We ran transition-state theory on HSE06-D3(BJ)//r2SCAN+rVV10 with a CCSD(T) cluster correction on the etch step (*N)2(*NH)Si(OCH3) + HCl(g) → (*N)2(*NH)SiCl + CH3OH(g) (HCl replacing OCH3) on β-Si₃N₄(0001) surface with 6.0 NH₂ groups and 6.0 NH groups per nm² (cell area 1.50 nm²) (remark: r2SCAN+rVV10 missed its lab check on barriers; a higher saddle may lie on the way; the saddle may be that of another motion) and found that its log10 of the reaction rate per free site in s⁻¹ from the gas phase at 1 Torr and 250 °C is -13.0 and its log10 of the reaction rate per free site in s⁻¹ from the gas phase at 1 Torr and 600 °C is -6.3. When the reaction O-SiMe2(OMe)* + H2O → O-SiMe2(OH)* + MeOH (co-reactant's ligand exchange; following O-H* + SiMe2(OMe)2 → O-SiMe2(OMe)* + MeOH; the grafted Si is bonded to one O of the surface) on hydroxylated α-cristobalite SiO₂(101) (single silanols, 4.9 OH/nm²) (cell area 1.63 nm²) is calculated with transition-state theory on r2SCAN+rVV10 (remark: this method missed its lab check on barriers; a higher saddle may lie on the way), the log10 of the reaction rate per free site (s⁻¹) from the gas phase at 1 Torr and 100 °C is -5.0, the log10 of the reaction rate per free site (s⁻¹) from the gas phase at 1 Torr and 200 °C is -3.7, the log10 of the reaction rate per free site (s⁻¹) from the gas phase at 1 Torr and 300 °C is -2.9, the log10 of the reaction rate per free site (s⁻¹) from the gas phase at 1 Torr and 400 °C is -2.3, the log_10 k(100 °C) for barrier crossing by the adsorbed reactant (k in s⁻¹) is -4.0 and the log_10 k(200 °C) for barrier crossing by the adsorbed reactant (k in s⁻¹) is -0.7. We ran transition-state theory on HSE06-D3(BJ)//r2SCAN+rVV10 with a ωB97M-V cluster correction on the etch step (*Ge)2(*GeH)Ge• + CCl4(g) → (*Ge)2(*GeH)GeCl + CCl3(g) (the dangling bond taking Cl from CCl4) on germanium (100) surface in the 2×1 reconstruction with one hydrogen atom at each end of every dimer (cell area 1.28 nm²) (remark: r2SCAN+rVV10 missed its lab check on barriers; semilocal DFT tends to lower or remove radicals' barriers) and found that its log10 of the reaction rate per free site in s⁻¹ from the gas phase at 1 Torr and 25 °C is 3.2, its log10 of the reaction rate per free site in s⁻¹ from the gas phase at 1 Torr and 250 °C is 2.7, its log10 of the reaction rate per free site in s⁻¹ from the gas phase at 1 Torr and 600 °C is 2.7, its log10 of the forward rate constant (s⁻¹) at 25 °C, starting from the adsorbed reactant is 9.3, its log10 of the forward rate constant (s⁻¹) at 250 °C, starting from the adsorbed reactant is 10.6 and its log10 of the forward rate constant (s⁻¹) at 600 °C, starting from the adsorbed reactant is 11.4. When the reaction O-H* + InMe3 → O-InMe2* + CH4 (first ligand exchange) on Si(111), with one OH on each top Si atom (cell area 1.15 nm²) is calculated with transition-state theory on HSE06-D3(BJ)//r2SCAN+rVV10 (remark: r2SCAN+rVV10 missed its lab check on barriers), the log10 of the reaction rate per free site (s⁻¹) from the gas phase at 1 Torr and 100 °C is 1.7, the log10 of the reaction rate per free site (s⁻¹) from the gas phase at 1 Torr and 200 °C is 1.2, the log10 of the reaction rate per free site (s⁻¹) from the gas phase at 1 Torr and 300 °C is 0.8, the log10 of the reaction rate per free site (s⁻¹) from the gas phase at 1 Torr and 400 °C is 0.6, the log_10 k(100 °C) for barrier crossing by the adsorbed reactant (k in s⁻¹) is 4.7 and the log_10 k(200 °C) for barrier crossing by the adsorbed reactant (k in s⁻¹) is 6.3.